| Crystal | Case | Method | Remark | Reaction energy (from the separated reactants to the separated products) [eV] |
|---|---|---|---|---|
| pristine Cu(111) | reaction [CH3S]* + Ru(tmm)(CO)3 → [CH3S]Ru(tmm)(CO)2* + CO (Ru(tmm)(CO)3 = tricarbonyl(trimethylenemethane)ruthenium) at a full inhibitor layer of methanethiol (bound by MeSH → CH3S* + ½ H2; 6.1 per nm²), less one molecule per cell,, 1.48 nm² supercell | r²SCAN+rVV10 | not checked against measurements; the separated products may be too high | 0.69 |